optB88-vdW//rev-vdW-DF2 run on the reaction Rh(CH2CHCHCH2)(Cp)* + O* → Rh(cyclo[CCHCHCHCH])(CH2CHCHCH2)* + OH* on Rh(211) (remark: the same calculation in rev-vdW-DF2 missed its lab check; DFT didn't follow the whole path) finished: Ea relative to separately adsorbed reactants = 1.67 eV
PBEsol + Boltzmann transport with a constant relaxation time run on Ca2Pt2Cd in Immm, r2SCAN structure, axes a < b < c (remark: the same calculation in r2SCAN missed its lab check on Hall coefficients for a constant mean free path) finished: ordinary Hall coefficient R0 at 295 K in a weak field parallel to a (negative for electron-like carriers) = -0.656 ×10⁻¹⁰ m³/C, ordinary low-field Hall coefficient RH for B ∥ b at 295 K (negative for electrons) = -1.32 ×10⁻¹⁰ m³/C, low-field ordinary RH (295 K, H ∥ c) = -0.708 ×10⁻¹⁰ m³/C, 295 K ordinary Hall coeff. (low field, avg. over directions, − for electrons, + for holes) = -0.896 ×10⁻¹⁰ m³/C
ωB97X-D3(BJ) run on gaseous SnCl(NH2)⁺, doublet, cation of: amidochlorotin finished: zero-point energy = 0.650 eV, harmonic wavenumber of the lowest-frequency vibration = 69 cm^-1, highest harmonic frequency ω_max = 3532 cm^-1
ωB97M-V//ωB97X-D3(BJ) run on gas-phase dissociative electron attachment e⁻ + MgCp(SMe) → Mg(SMe) + Cp⁻ (remark: not checked against measurements) finished: thermochemical reaction threshold ΔE(0 K) = 1.83 eV
HISS run on low-density amorphous InGaZnO4 (5.24 g/cm³) with one O atom replaced by F, at an O site originally bonded to Ga at 1.82 Å, Zn at 1.90 Å, In at 2.11 Å (remark: a learned potential made the glass; not checked against measurements; one site in one model) finished: ΔE for filling V_O with ½F2 (q = 0 → +1, EF = E_CBM, negative if favorable) = -4.11 eV, ΔE for filling V_O with ½F2 (q = +2 → +1, EF = E_CBM, negative if favorable) = -5.64 eV
PBE0-D3(BJ)//ωB97X-D3(BJ) run on loss of AsH3 from MoCl5(AsH3) to give MoCl5 in the gas phase (remark: not checked against measurements) finished: bond dissociation energy (BDE) at 0 K = 0.49 eV
rev-vdW-DF2//r2SCAN+rVV10 run on otherwise uncovered (110) surface of GaSb, reaction H* → H(g) (desorption of a radical) at a surface Ga atom, a neighbouring Sb bears nothing, 1.58 nm² cell (remark: not checked against measurements) finished: desorption energy, ΔE_des = 1.93 eV
RPBE//rev-vdW-DF2 run on protonation of adsorbed acac by N2H4* to form Hacac* and NH2NH* on Cu(111), Hacac: acetylacetone (enol), acac: acetylacetonate (remark: not checked against measurements) finished: reaction energy with each species adsorbed separately = -0.01 eV
RPBE run on [110]-axis ATGB with a 12.7° tilt angle and (-6 6 7)/(-7 7 5) boundary planes in CsCl-structure RuAl (remark: not checked against measurements) finished: grain boundary formation energy = 1.25 J/m2
DD-r2SCAN run on zincblende GaAs in No. 216, Ni_i defect, net spin 1 μB at charge +1 and 0 μB at charge 0, in a metastable form at charge 0 finished: configuration coordinate displacement ΔQ for the +1/0 transition = 10.74 amu^½ Å, maximum atomic displacement between charge states +1 and 0 = 1.35 Å
HSE06-D3(BJ)//r2SCAN+rVV10 run on a-SiO2 (4.1 Si-CH3/nm²), etch step (*O)3Si(CH3) + HF(g) → (*O)2SiF(CH3) + *OH (HF breaking the Si-O back bond), at the Si that starts bonded to O at 1.62, O at 1.64, O at 1.67 and C at 1.85 Å, whose 1.62 Å bond breaks, 1.45 nm² cell (remark: not checked against measurements; may include the release of crowding strain; one patch of a glass that a learned potential made; one site of one small amorphous model) finished: reaction energy from separated reactants to product = -0.08 eV
HSE06 run on diamond-cubic Ge in Fd-3m, interstitial W, in the lowest form on its migration path (remark: a rival form or path lies close; the same calculation in r2SCAN missed its lab check) finished: relaxation volume ΔV_rel of the 0 charge state = 7.4 Å3
B2GP-PLYP-D3(BJ)//ωB97X-D3(BJ) run on gas-phase dissociative ionization e⁻ + InMe(iPr) → InMe + iPr⁺ + 2 e⁻ (remark: not checked against measurements) finished: thermochemical reaction threshold ΔE(0 K) = 8.01 eV
HISS run on wurtzite GaN in P63mc, interstitial W, net spin 1 μB at charge +3 and 2 μB at charge +2, in a metastable form at charge +3 (remark: the carrier changes its orbital on the way; such barriers missed their lab check, and real ones can be far lower) finished: Eb,n (classical, CC diagram, q = +3 before capture) = 0.97 eV, Marcus electron-capture barrier, q = +3 = 1.12 eV, Eb (Marcus), hole capture, q = +2 = 0.30 eV
CCSD(T) with measured sublimation enthalpies and rev-vdW-DF2's formation energy of the solid run on reaction Ni(acac)2(g) + Si2H6(g) → NiSi2(s) + 3 C2H2(g) + 4 CO(g) + 7 H2(g), acac: acetylacetonate finished: ΔHr at 298 K = 8.45 eV
LC-ωPBE-D3(BJ)/SMD//B3LYP-D4 with no outer waters run on the aqueous equilibrium [Ru(C2H8N2)(H2O)4]³⁺ + C2H8N2 ⇌ [Ru(C2H8N2)2(H2O)2]³⁺ + 2 H2O, ligand, in any protonation state: ethylenediamine (remark: the same calculation in ωB97M-V/SMD missed its lab check; the method's mean absolute error on like measurements is 8.8 log units) finished: base-10 logarithm of the binding constant K at 25 °C = 25.7
LDA run on anatase TiO2 co-doped with 1 Ga substituting for Ti and 1 interstitial H per 16 formula units, lowest arrangement found, stress-free, space group P1, the ideal anatase cell's axes a ≤ b, single domain at 0 K and fixed strain (remark: the same calculation in r2SCAN+rVV10 missed its lab check) finished: mean static relative permittivity = 40.9, static k-value in the a direction = 48.4, static permittivity in the b direction = 48.8, total (ionic + electronic) dielectric constant in the c direction = 25.4
r²SCAN run on amorphous phase of In-Ga-Zn-O with 2:3:1 cation stoichiometry, In atom (bonded to 6 O; 2.72 Å from the defect) at an O vacancy holding two H (charge +2; as one H on metal and a hydroxyl; the missing O was bonded to 2 In, 1 Ga and 1 Zn; nearest metals Ga at 1.8 Å, In at 2.2 Å, Zn at 2.5 Å, In at 2.5 Å and In at 3.6 Å) (remark: not checked against measurements; a learned potential made the glass; without the cell's charged background, about 0.2 eV higher per unit of positive charge; with the core hole its sign may differ) finished: In 1s binding energy shift in the initial-state approximation, relative to the In mean in the pristine film = 0.08 eV, initial-state In 1s core-level shift (CLS) from the same atom's binding energy in the pristine structure = 0.25 eV
HSE06 run on monoclinic ZrO2 in No. 14, In_Zr defect, in its lowest form at each charge (remark: not checked against measurements) finished: change in charged-state formation energy at EF = VBM, q = -1, hydrostatic ΔV/V = -1.5% = 61 meV, change in charged-state formation energy at EF = VBM, q = -1, hydrostatic ΔV/V = +1.5% = -49 meV, ΔE_form (-2% biaxial strain, (001) plane, q = -1, EF at VBM) = 171 meV, ΔE_form (+2% biaxial strain, (001) plane, q = -1, EF at VBM) = -128 meV, change in defect formation energy at -1% strain under uniaxial stress along [100], charge state -1, Fermi level at the VBM = 47 meV, change in defect formation energy at +1% strain under uniaxial stress along [100], charge state -1, Fermi level at the VBM = -47 meV
r2SCAN+rVV10//rev-vdW-DF2 run on MoO(HCl)(NH)Cl* dissociation to MoO(NH)Cl* + HCl* on β-Mo2N(001) (Mo/N termination) (remark: this method puts whole depositions too far uphill) finished: reaction energy with each species adsorbed separately = 0.03 eV
ωB97M-V//ωB97X-D3(BJ) run on breakup of the free negative ion TaCl5⁻ into TaCl4⁻ and Cl fragments (remark: not checked against measurements; a ground state's spin is unsure) finished: 0 K dissociation energy = 4.33 eV
r2SCAN+rVV10 run on polar orthorhombic (Pca21) ZrO2 with Lu on 18.8% of the cation sites and compensating vacancies on 4.69% of the O sites, stress-free, one quasi-random Zr26Lu6O61 cell, single domain, axis 1 the long one and 3 along the polarization as counted from fluorite (remark: not checked against measurements; the polar phase is strongly distorted) finished: second-order elastic constant C11 = 325 GPa, second-order elastic constant C22 = 395 GPa, second-order elastic constant C33 = 374 GPa, second-order elastic constant C23 = 130 GPa, second-order elastic constant C13 = 93 GPa, second-order elastic constant C12 = 132 GPa
RPBE run on Mo in No. 229, (Mn_Mo + V_Mo) complex, in the lowest form on its migration path (remark: a doubtful electronic state) finished: local magnetic moment on the solute atom = 2.8 Bohr magnetons, change in total magnetic moment due to the defect = 2.5 Bohr magnetons
LAK on r2SCAN geometries run on amorphous phase of In-Ga-Zn-O with 1:1:4 cation stoichiometry, O atom (bonded to 1 Ga and 3 Zn at 1.85 to 2.10 Å) (the lower in coupling of 2 such), defect-free, quenched sample 1 (remark: such values missed their lab check; a learned potential made the glass) finished: ¹⁷O quadrupolar coupling constant C_Q = -1.79 MHz